Simulation summary

crystal, symmetry, functional, result
K₂PuSnTe₄, P2/m, r2SCAN+rVV10, density of electronic states at εF 0.60 per eV per atom
Bi(HSeO₃)(SeO₃), Cmc2₁, r2SCAN+rVV10, electron effective mass 1.70 mₑ